We ran r²SCAN on Ge4SSe2Te (space group Cm, No. 8) (remark: doubtful: it includes the strain energy of another functional's geometry) and found that its energy per atom referenced to the Pm-ordered phase with 44% unlike pairs is 0.112 meV/atom.